First-principles data

compound  case  theory  remark  result
a-In-Zn-O (cation ratio In:Zn = 5:1)  O vacancy holding one H (charge 0; as H on metal; the missing O was bonded to 4 In; nearest metals In at 1.8 Å, In at 2.4 Å, In at 2.7 Å, In at 2.7 Å and Zn at 3.4 Å)  LAK on r2SCAN geometries  not checked against measurements; a learned potential made the glass; it may ionize in a larger cell; this form is never the stable one in HSE06  root-mean-square width of the entire electron spin resonance spectrum arising from indium, gallium and hydrogen hyperfine interactions 373.0 mT; standard deviation of the full EPR spectrum due to In, Ga and H hyperfine splittings excluding the largest-contributing nucleus 12.3 mT; spin PR (fraction of the ~170-atom supercell) 0.040
a-In–Ga–Zn–O with cation ratio In:Ga:Zn = 1:1:2  O vacancy with one H 3.1 Å away (charge 0; as H on metal; the missing O was bonded to 2 Ga and 1 Zn; the metals nearest to the vacant site are In at 1.9 Å, Zn at 2.2 Å, Ga at 2.7 Å, In at 3.0 Å and Ga at 3.1 Å)  r2SCAN  not checked against measurements; a learned potential made the glass; it may ionize in a larger cell; this form is never the stable one in HSE06  root-mean-square width of the entire electron spin resonance spectrum arising from indium, gallium and hydrogen hyperfine interactions 412.5 mT; standard deviation of the full EPR spectrum due to In, Ga and H hyperfine splittings excluding the largest-contributing nucleus 11.3 mT; spin PR (fraction of the ~160-atom supercell) 0.043